Simulation summary

crystal	symmetry	theory	theoretical band gap [eV]
Ag2TeCl6	R-3, No. 148	r2SCAN+rVV10	2.71
PdPt4Au2	Cmmm, No. 65	HSE	0.00
NiFeTa4O12	Cmmm, No. 65	HSE	2.52
K3Ce2ScS6	C2/m, No. 12	HSE	2.80
CdGaCl5	C2/c, No. 15	HSE	4.13
BaCuGa3	Cmcm, No. 63	r²SCAN	0.00
Ac(OH)2Br	P2_1/m, No. 11	HSE	5.77
ZnSc6Se3S2	C2/m, No. 12	HSE	0.00
Nb2Co2InSb	I-42d, No. 122	HSE	0.95
Pt15ZnSn4	P4/mmm, No. 123	r²SCAN	0.00
LiUBr5	C2/c	HSE	3.06
Li8N2Te	I41md	HSE	3.39
U2RuPt3Si4	P-4m2, No. 115	HSE	0.00
FrRb2Ga9	I-4m2	HSE	0.47
YPSe3S	P-1, No. 2	HSE	2.17
Tl2GeTeO6	R3, No. 146	HSE	3.19